Ta8W in #139, (100) surface plane; r2SCAN+rVV10; surface energy per unit area: 3.00 J/m2